Calculated properties

Task: estimate the r2SCAN+rVV10 result for the band of the symmetric Si-C stretch of CH3 bonded to Si (mixed with the symmetric Si-O stretch of O bonded to two Si; one mode per cell) at the reacting site before the step O-SiMe3* + MoO2Cl2 → O-MoO2Cl* + SiMe3Cl (earlier: SiMe3(NMe2) binds at O-H and loses NMe2 as HNMe2) on (101) surface of α-cristobalite SiO2 with 4.9 Q³ silanols/nm² (1.6 nm² surface cell) (remark: less sure, as it couples to atoms that were held).
Answer: relative contribution of the named vibration to the band 72 %